compound; symmetry; theory; avg. NN distance at the Zr site (7 neighbors) [Å]
Zr2PtNi; P21/m; r2SCAN; 2.780